Simulation summary

According to DD-PBE0 on HSE06 geometries, Pd on Si's site in zinc-blende SiGe [F-43m] (an ordered alloy, charge +1, spin 1/2, about C3v symmetry, nucleus: Ge with 4 Si at 2.40 Å, 3.86 Å from the atom with the most spin, mean of 3 alike) (remark: sensitive to the k-mesh; the isotropic part lacks core polarization) has an isotropic ⁷³Ge hyperfine coupling a of -7.90 MHz and an axial ⁷³Ge hyperfine coupling b (A∥ = a + 2b) of -1.84 MHz.

According to r2SCAN ΔSCF on HSE06 geometries, a Ga atom (bonded to 3 N at 1.97 to 2.07 Å and 1 Ga at 2.65 Å; 1.9 Å from the defect's centre; 4.5 Å into the GaN from the interface) (the higher in binding energy of 2 such) at an N vacancy (charge -1; 3.4 Å into the GaN from the interface) in a stack of SiO2 layer on the (1-100) surface of GaN (remark: atoms' shifts narrowly missed their lab check; one small model of the interface) has a core-level Ga 2p binding-energy shift (relative to the mean line inside the GaN without the defect) of -0.88 eV.

At the r2SCAN+rVV10 level, Ag_6 on hydroxylated monoclinic HfO2(-111) (2.3 terminal, 2.3 bridging OH per nm²) (most stable flat-lying geometry) shows a shortest Ag-Ag distance within the cluster of 2.59 Å, a shortest distance to a surface O atom of 2.26 Å, a net Bader charge on the cluster of 0.17 e, a net Hirshfeld spin moment on the cluster of 0.0 μB and an adhesion energy against the free cluster frozen in this shape (positive if bound) of 4.37 eV.

At the ωB97X-D3(BJ) level, the first-order saddle point on the gas-phase ligand-exchange pathway from NbBr5 + SiCl4 to NbBr4Cl + SiBrCl3 (reaction path with 2S+1 = 1) shows a Nb-Br distance (breaking bond) of 2.66 Å, a Nb-Br Mayer bond order (breaking bond) of 0.67, a Si-Cl distance (breaking bond) of 2.29 Å, a Si-Cl Mayer bond order (breaking bond) of 0.72, a Nb-Cl distance (forming bond) of 2.56 Å and a Nb-Cl Mayer bond order (forming bond) of 0.61.

According to HISS, a gold-on-zirconium substitution in baddeleyite (ZrO2) (spin state with total moment 1 μB for defect charge -2 and 0 μB for defect charge -3, metastable form of the defect at charge -2) (remark: it has rearranged away from the named sites; one vibration describes it poorly; such values missed their lab check) has a Huang Rhys factor (charge -2, from the geometry of charge -3) of 110, an effective phonon energy (charge -2, along the -2/-3 configuration coordinate) of 16 meV, a Huang Rhys factor (charge -3, from the geometry of charge -2) of 89 and an effective phonon energy (charge -3, along the -2/-3 configuration coordinate) of 17 meV.

According to r2SCAN+rVV10, CF2 adsorbed on bare Ag(111) (coverage 0.87 per nm², intact) has a net Bader charge on the adsorbate of -0.30 e and a work function change on adsorption of 0.11 eV.

At the HSE06 on r2SCAN geometries level, a Ga atom (bonded to 5 O; 3.75 Å from the defect) at an O vacancy holding two H (charge 0; as two H on metals; the missing O was bonded to 2 Ga and 1 Zn; nearest metals Ga at 1.7 Å, Ga at 1.9 Å, Zn at 2.0 Å, Zn at 3.0 Å and Ga at 3.1 Å) in amorphous gallium zinc oxide with an atomic Ga:Zn ratio of 2:1 (remark: such values missed their lab check; a learned potential made the glass) shows a quadrupole coupling C_Q of ⁷¹Ga of 14.7 MHz.

According to r2SCAN+rVV10//rev-vdW-DF2, the reaction Ru(Me-amd)2(CO)2* → Ru(Me-amd)(CO)2* + Me-amd* on Ru(0001) precovered with 1.3 Me-amd per nm² (1.59 nm² cell, Me-amd: N,N'-dimethylacetamidinate) (remark: the same calculation in rev-vdW-DF2 missed its lab check on clean surfaces' barriers; the search may have missed a lower arrangement of the layer; the clean surface was searched harder than the layer; it binds differently on the clean surface) has an energy of the transition state less that on the clean surface, both relative to the gas of 0.57 eV.

At the hybrid DFT (HSE06) level, a nitrogen-on-oxygen substitution next to a nitrogen-on-oxygen substitution in rutile GeO2 [#136] (charge 0, spin 1, about C2h symmetry, nucleus: O with 3 Ge at 1.88 to 1.91 Å, 2.68 Å from the atom with the most spin, mean of 4 alike) shows a net p spin on the atom (in its PAW sphere) of 0.025 electrons.

According to r2SCAN+rVV10//rev-vdW-DF2, loss of one I atom from adsorbed CH3I to the surface, forming CH3* and I*, on Al-terminated NiAl(100) (remark: not checked against measurements) has a reaction energy (each species adsorbed separately) of -2.62 eV.

At the ωB97M-V//ωB97X-D3(BJ) level, Sb(NCO)3⁻(g) → Sb(NCO)2⁻(g) + NCO(g) (remark: not checked against measurements) shows a dissociation energy at 0 K of 3.15 eV.

At the harmonic transition-state theory on optB88-vdW//rev-vdW-DF2 level, the surface reaction C2H2(ads) → CHC(ads) + H(ads) on IrAl(110) (Al/Ir termination, Al precoverage 15.6 nm⁻²) (in-plane cell area 1.02 nm²) (remark: the same calculation in rev-vdW-DF2 missed its lab check on clean surfaces' barriers) shows a log10 of the forward rate constant in s⁻¹ (200 °C) of -4.3, a log10 of the forward rate constant in s⁻¹ (300 °C) of -1.2, a log10 of the forward rate constant in s⁻¹ (400 °C) of 0.9, a log10 of the backward rate constant in s⁻¹ (300 °C, per site at unit coverages) of 5.3 and a log10 of the reaction probability per collision from the gas (300 °C) of -0.2.

According to ωB97M-V//ωB97X-D3(BJ), gaseous AsMe2(NEtMe) (name: (ethylmethylamino)dimethylarsine) has a change in the cation's energy on relaxing from the neutral's geometry of -0.66 eV.

At the PBEsol on r2SCAN geometries level, one impact of a neutral 25 eV Ar atom on GaN(0001) at an Cl coverage of 3/4 relative to the outermost Ga atoms (0° incidence, line of flight 1.42 Å from Cl located 1.8 Å above the top and 0.16 Å from Ga located 0.1 Å under the top, surface temperature 0 K) (remark: not checked against measurements; one trajectory, not a mean; too near zero to tell its sign) shows a lasting energy change (of the relaxed slab and whatever left it, at rest, over the untouched slab and the free projectile) of 0.19 eV.

At the hybrid DFT (HSE06) level, a Zn atom (bonded to 3 O at 1.97 to 2.07 Å and 1 N at 2.00 Å; bonded to the added N; 3.1 Å into the amorphous InGaZn4O7 from the interface) at an O vacancy with added N (charge +4; spin moment 1 μB; 1.7 Å into the amorphous InGaZn4O7 from the interface) in a stack of a-Al2O3 on a-InGaZn4O7 (remark: one small model of the interface; includes a wider rearrangement of the stack; atoms move off their sites) shows an intrinsic-atomic-orbital (IAO) charge of Zn (ground state) of 1.50 e.

According to ωB97M-V//ωB97X-D3(BJ), the gas-phase ion-pair formation e⁻ + VH(OEt)3 → VH(OEt)2⁻ + OEt⁺ (rearranged) + e⁻ (remark: not checked against measurements) has a thermochemical threshold energy at 0 K of 8.68 eV.